- Ti substituting for Co at the coincidence interface of Si-terminated CoSi2(111) with Ta-terminated WC-type TaN(0001), substituting on the most open Co site, one solute atom per 0.86 nm², matched at 7:12 surface cells, rotated by 10.9°, TaN strained by -2.2% and -2.2%: r2SCAN meta-GGA (remark: not checked against measurements; an idealized interface, with no sites tried inside the TaN) segregation energy from its most stable form, off the lattice sites beside an empty Co site, in bulk CoSi2 (negative if bound) -0.55 eV